Formula	Space group	Case	Functional	Calculated band gap [eV]	experiment
BiSbSTe2	R3m	-	HSE06@PBE	0.18	-
zincblende ZnS	-	shear strain of +3% between the [110] and [001] directions	PBEsol	1.99	unstrained ZnS (sphalerite, F-43m): band gap = 3.67 eV
NbCoCu	Imma	(001) in-plane biaxial strain of +1.6%, no out-of-plane cell relaxation	PBEsol	0.00	-
tetragonal BiFeO3	-	biaxially strained by +1.6% in the (001) plane	LDA+U	1.36	-